DFT results

According to the Boltzmann equation for a metal (on r2SCAN's electron-phonon coupling, with PBEsol's spin-orbit correction), Y3HfN4 in Cmmm has a r2SCAN electron mean free path at 300 K, including any spin-orbit correction of 12.8 nm, an intrinsic (phonon-limited) resistivity ρe-ph at T = 300 K (r²SCAN plus SOC correction, if any) of 15.52 μΩ cm, an electrical resistivity of a square nanowire 8 nm wide at 300 K (r2SCAN, with any SOC correction) of 33.3 μΩ cm, a τ_Drude (300 K, r2SCAN, SOC-corrected where applicable) of 13.1 fs, a resistivity anisotropy ρ_max/ρ_min of 1.03 and an e-ph-limited resistivity at 300 K, minimised over current direction of 15.35 μΩ cm.
At the phonons alone in r2SCAN, at 300 K level, Ti6C2N in P42/mnm shows a r2SCAN electron mean free path at 300 K, including any spin-orbit correction of 4.8 nm and an intrinsic (phonon-limited) resistivity ρe-ph at T = 300 K (r²SCAN plus SOC correction, if any) of 27.58 μΩ cm.
According to phonons alone in r2SCAN, at 300 K, PdAsSe in P213 has a r2SCAN electron mean free path at 300 K, including any spin-orbit correction of 5.7 nm and an intrinsic (phonon-limited) resistivity ρe-ph at T = 300 K (r²SCAN plus SOC correction, if any) of 38.15 μΩ cm.
According to phonons alone in r2SCAN, at 300 K, ScPdGa in Pnma has a r2SCAN electron mean free path at 300 K, including any spin-orbit correction of 4.0 nm and an intrinsic (phonon-limited) resistivity ρ at 300 K of 39.01 μΩ cm.
At the the Boltzmann equation for a metal (on r2SCAN's electron-phonon coupling, with PBEsol's spin-orbit correction) level, BaZr4Te8 in R-3m shows a r2SCAN electron mean free path at 300 K, including any spin-orbit correction of 3.4 nm, an intrinsic (phonon-limited) resistivity ρe-ph at T = 300 K (r²SCAN plus SOC correction, if any) of 119.46 μΩ cm, an electrical resistivity of a square nanowire 8 nm wide at 300 K (r2SCAN, with any SOC correction) of 103.4 μΩ cm, a τ_Drude (300 K, r2SCAN, SOC-corrected where applicable) of 6.0 fs, a resistivity anisotropy ρ_max/ρ_min of 19.96 and an e-ph-limited resistivity at 300 K, minimised over current direction of 81.64 μΩ cm.
According to the Boltzmann equation for a metal (on r2SCAN's electron-phonon coupling, with PBEsol's spin-orbit correction), CaPt3B in P4mm has a r2SCAN electron mean free path at 300 K, including any spin-orbit correction of 7.6 nm, an intrinsic (phonon-limited) resistivity ρ at 300 K of 23.33 μΩ cm, an electrical resistivity of a square nanowire 8 nm wide at 300 K (r2SCAN, with any SOC correction) of 32.5 μΩ cm, a τ_Drude (300 K, r2SCAN, SOC-corrected where applicable) of 10.8 fs, a ρ_max/ρ_min over directions (r2SCAN, SOC-corrected where applicable) of 1.11 and a lowest principal value of ρe-ph at 300 K from r2SCAN with any correction for spin-orbit interaction of 21.85 μΩ cm.
According to the Boltzmann equation for a metal (on r2SCAN's electron-phonon coupling, with PBEsol's spin-orbit correction), NaAuIn2 in Cmcm has a r2SCAN electron mean free path at 300 K, including any spin-orbit correction of 10.6 nm, an intrinsic (phonon-limited) resistivity ρe-ph at T = 300 K (r²SCAN plus SOC correction, if any) of 19.81 μΩ cm, an electrical resistivity of a square nanowire 8 nm wide at 300 K (r2SCAN, with any SOC correction) of 37.7 μΩ cm, a Drude relaxation time at 300 K of 11.8 fs, a ρ_max/ρ_min over directions (r2SCAN, SOC-corrected where applicable) of 2.13 and a lowest principal value of ρe-ph at 300 K from r2SCAN with any correction for spin-orbit interaction of 16.30 μΩ cm.
According to the Boltzmann equation for a metal (on r2SCAN's electron-phonon coupling, with PBEsol's spin-orbit correction), Pd5HgZn2 in I4/mmm has a r2SCAN electron mean free path at 300 K, including any spin-orbit correction of 25.5 nm, an intrinsic (phonon-limited) resistivity ρe-ph at T = 300 K (r²SCAN plus SOC correction, if any) of 8.25 μΩ cm, an electrical resistivity of a square nanowire 8 nm wide at 300 K (r2SCAN, with any SOC correction) of 29.4 μΩ cm, a Drude relaxation time at 300 K of 32.0 fs, a ρ_max/ρ_min over directions (r2SCAN, SOC-corrected where applicable) of 1.54 and a lowest principal value of ρe-ph at 300 K from r2SCAN with any correction for spin-orbit interaction of 7.28 μΩ cm.